Computed values

compound & space group & method & remark & total magnetic moment per atom [μB per atom] & observed \\
\hline
Fe$_3$Li$_4$O$_7$ & C2/m, No. 12 & r2SCAN+U & - & 0.29 & - \\
BiRhGd & P6$_3$mc, No. 186 & DFT-r2SCAN & - & 0.00 & - \\
Cs3Cr2F12 & R3m & DFT-PBEsol & the magnetic order is undecided & 0.18 & - \\
Gd$_3$O$_4$ & C2/m, No. 12 & DFT-PBE & - & 0.00 & - \\
LiPtIn2 & Fm-3m & DFT-PBE & - & 0.00 & - \\
Fe$_3$CoO$_6$ & Cm, No. 8 & DFT-HSE06 & - & 0.10 & - \\
InIrHfMg & F$\bar{4}$3m, No. 216 & optB86b-vdW & - & 0.00 & - \\
Mn2TeO6 & P-31c & r2SCAN+rVV10 & - & 0.00 & - \\
FeSb$_2$O$_6$ & P1, No. 1 & r2SCAN+U & - & 0.00 & - \\
silicon(IV) oxide & Imma, No. 74 & DFT-HSE06 & - & 0.00 & - \\
Al$_2$Au$_2$U & C2/m, No. 12 & DFT-r2SCAN & - & 0.58 & - \\
Cr$_4$Er$_2$O$_{15}$ & P$\bar{3}$, No. 147 & r2SCAN+U & 4f moments left out & 0.00 & - \\
Mn$_2$Ni$_3$Ca$_2$O$_{12}$ & C2/m, No. 12 & r2SCAN+U & - & 0.00 & - \\
Mo$_3$InTe$_3$ & P6$_3$/m, No. 176 & r2SCAN+rVV10 & - & 0.00 & - \\
IrKCl$_2$F$_4$ & C2/c, No. 15 & DFT-r2SCAN & - & 0.00 & - \\
MgPbBr$_4$ & C2/m, No. 12 & r2SCAN+rVV10 & - & 0.00 & - \\
Ag$_2$CsBS$_3$ & Pmmn, No. 59 & DFT-r2SCAN & - & 0.00 & - \\
LiAlSi2O6 & Fmm2 & DFT-r2SCAN & - & 0.00 & - \\
Mn$_3$Ba$_2$O$_8$ & C2/m, No. 12 & DFT-r2SCAN & - & 0.00 & - \\
Ag$_3$PbP$_2$O$_8$ & C2/m, No. 12 & DFT-r2SCAN & - & 0.00 & - \\
Co$_4$Cu$_3$BiO$_{12}$ & Im$\bar{3}$, No. 204 & DFT-r2SCAN & - & 0.00 & - \\
Ag2BaSiS4 & I-42m & r2SCAN+rVV10 & - & 0.00 & - \\
TiCa$_2$O$_4$ & Fd$\bar{3}$m, No. 227 & DFT-HSE06 & - & 0.00 & - \\
CoLiCl$_4$ & P2/c, No. 13 & r2SCAN+rVV10 & - & 0.00 & - \\
sodium lanthanum disulfide & P2$_1$/c, No. 14 & DFT-r2SCAN & - & 0.00 & - \\
Li2CaZrO4 & I-4m2 & DFT-HSE06 & - & 0.00 & - \\
Ba$_2$O$_2$F$_2$ & I4$_1$md, No. 109 & DFT-r2SCAN & - & 0.00 & - \\
Cs2CoMnF6 & Fm-3m & r2SCAN+rVV10 & - & 0.20 & Cs2CoMnF6 (12R, R-3m): saturation moment per atom 0.199 μB \\
BiCsS$_2$ & R$\bar{3}$m, No. 166 & r2SCAN+rVV10 & - & 0.00 & - \\
VCrLiF$_6$ & R3, No. 146 & DFT-r2SCAN & - & 0.67 & - \\
Ca(OH)2 & Pnma & DFT-PBE & - & 0.00 & - \\
chalcopyrite LiInSe2 & I-42d & HSEsol & - & 0.00 & - \\